| Compound | Case | Functional | Remark | Initial-state chemical shift of the O 1s binding energy from its mean in the defect-free film [eV] | Initial-state ΔBE(O 1s) vs. the same atom without the defect [eV] |
|---|---|---|---|---|---|
| am-InGaZnO4 | O atom (bonded to 1 In, 1 Ga and 2 Zn; 3.15 Å from the defect) at an O vacancy holding two H (charge +2; as one H on metal and a hydroxyl; the missing O was bonded to 1 Ga and 3 Zn; nearest metals Zn at 1.8 Å, Zn at 1.9 Å, Zn at 2.7 Å, Ga at 3.1 Å and In at 3.4 Å) | r²SCAN | not checked against measurements; a learned potential made the glass; without the cell's charged background, about 0.2 eV higher per unit of positive charge; with the core hole its sign may differ | 0.85 | 0.14 |